DFT results

Crystal; Symmetry; Case; Method; Remark; Maximum zone-center phonon frequency (no LO-TO splitting) [1/cm]
MoRu2Al; Fm-3m; at 3 GPa; PET-OMat-S (machine-learned potential); without LO-TO splitting; 308